Simulation summary

the reaction N2H4* → NH2NH* + H* on Ru(0001) precovered with 5.9 O per nm², 1.02 nm² cell; rev-vdW-DF2 (remark: this method missed its lab check on clean surfaces' barriers; any barrier to entering the layer is left out); transition-state energy relative to the gas-phase reactant: -0.79 eV
Al(CH3)3* dissociation into Al(CH3)2* and CH3* on F-precovered Rh(111) (9.9 F/nm²), supercell area of 1.01 nm²; r2SCAN+rVV10//rev-vdW-DF2 (remark: the same calculation in rev-vdW-DF2 missed its lab check on clean surfaces' barriers; only an estimate, as no saddle converged; the slab's lower magnetic state isn't used; a reactant or product has no intact minimum); transition-state energy relative to the gas-phase reactant: -4.43 eV; change in apparent activation energy relative to the clean surface, both measured from the gas phase: -1.79 eV
reaction AlH3(N(CH3)3)* → AlH3* + N(CH3)3* on Mo(110) carrying 8.0 preadsorbed Cl per nm², supercell area of 1.12 nm²; rev-vdW-DF2 (remark: this method missed its lab check on clean surfaces' barriers; the barrier may be too high, as the path starts above the reactants' lowest state; the layer rearranges into a higher form than its reference, and a lower one may exist; only an estimate, as no saddle converged); transition-state energy relative to the gas-phase reactant: 0.33 eV
reaction CoCp2* → Co(cyclo[CCHCHCHCH])(Cp)* + H* on Co/Si-terminated CoSi(100) precovered with 2.6 N(CH3)2 per nm², supercell area of 1.56 nm²; optB88-vdW//rev-vdW-DF2 (remark: the same calculation in rev-vdW-DF2 missed its lab check on clean surfaces' barriers; any barrier to entering the layer is left out); transition-state energy relative to the gas-phase reactant: -0.70 eV
surface reaction HCOOH_ads → HCOO_ads + H_ads on Ir(111) with 7.8 × 10¹⁴ cm⁻² of preadsorbed CO, supercell area of 1.03 nm²; rev-vdW-DF2 (remark: this method missed its lab check on clean surfaces' barriers; the layer rearranges into a higher form than its reference, and a lower one may exist; any barrier to entering the layer is left out); transition-state energy relative to the gas-phase reactant: -0.05 eV
elementary step *Si(CH3)3(OC(CH3)(CHC(CH3)(O))) → *Si(CH3)2(OC(CH3)(CHC(CH3)(O))) + *CH3 over Ni(111); RPBE//rev-vdW-DF2; transition-state energy relative to the gas-phase reactant: 2.17 eV
the reaction Si2Cl6* → SiCl2SiCl3* + Cl* on Si-terminated CoSi2(111) precovered with 3.4 acac per nm², 1.49 nm² cell, acac: acetylacetonate; optB88-vdW//rev-vdW-DF2 (remark: the same calculation in rev-vdW-DF2 missed its lab check on clean surfaces' barriers; the layer has a lower arrangement that the search missed; counts from the reactant's rearranged layer; the top may be too high, as its layer is in a higher form than the reactant's; the barrier may be too low, as DFT didn't follow the whole path); transition-state energy relative to the gas-phase reactant: -0.11 eV